Bi2SiO5 (Cmc21), Si vacancy by r²SCAN with HSE06 band edges -> N_unpaired (q = +4) 0.00, N_unpaired (q = +3) 1, N_unpaired (q = +2) 0.00, N_unpaired (q = +1) 1, N_unpaired (q = 0) 2, N_unpaired (q = -1) 1